Calculated properties

CdIn$_2$GeO$_4$ [P-3m1], on the lattice of CdIn2SnO4
functional: PBE+D3(BJ)
density of states at the Fermi level: 0.259 states/eV per atom

ZrCo$_2$ [Fd-3m]
functional: DFT (PBEsol)
density of states at the Fermi level: 1.274 states/eV per atom

HfIr$_2$ [Fd-3m]
functional: DFT-LDA
density of states at the Fermi level: 0.850 states/eV per atom
shear modulus (Hill average): 153.1 GPa
Young's modulus (Hill average): 394.5 GPa
elastic constant C11: 471.4 GPa
elastic constant C12: 229.8 GPa
elastic constant C44: 179.5 GPa

TaNbSi$_2$ [R-3m]
functional: revPBE
density of states at the Fermi level: 0.599 states/eV per atom
mean Fermi velocity: 5.618 10⁵ m/s

CaCdO$_2$ [P4/mmm]
functional: WC
density of states at the Fermi level: 0.101 states/eV per atom

Fe2Co2PdPtMnNi [R3m], at 3 GPa
functional: optB86b-vdW
density of states at the Fermi level: 1.222 states/eV per atom
spin polarisation near the Fermi level: -63.39 %
largest spin moment on one atom: 3.352 μB

Pd$_2$BiAs [P-6m2], on the lattice of Pd2BiSb
functional: LAK
density of states at the Fermi level: 0.515 states/eV per atom
mean Fermi velocity: 7.418 10⁵ m/s

Ir$_2$TlPb$_2$ [P-3m1], -1.2% uniaxial strain along [0001]
functional: DFT (PBE)
density of states at the Fermi level: 0.332 states/eV per atom